DFT results

DFT (PBE) gives delafossite AgTaN2 (R-3m) (remark: doubtful) an ε(0) of 148.7.

DFT-LDA gives γ-P3N5 (Imm2) (-3.6% biaxial strain in the (001) plane, other dimensions held) an ε(0) of 10.4. Experimentally, P3N5 (amorphous) has a static permittivity of 4.4 (film, 298 K, plasma-deposited, independent of frequency).